Calculated properties

compound  space group  system  method  near-Fermi-level density of states (DOS, window half-width ≈ 0.2 eV) [states/eV per atom]
(10-10) rhombohedral PdAu surface  R-3m  6.5 Å film  DFT (PBE)  0.967